Computed values

r²SCAN run on HfZr3C4 (space group Cmmm), Y substituting for Hf, under -2.4% of biaxial strain in the (110) plane, 1 in 4 finished: substitution energy = 2.3 eV
r²SCAN run on tetragonal WSi₂ (space group I4/mmm), Ga(Si), 1 in every 18 substituted (remark: doubtful: it includes the strain energy of another functional's geometry) finished: substitution energy = 0.5 eV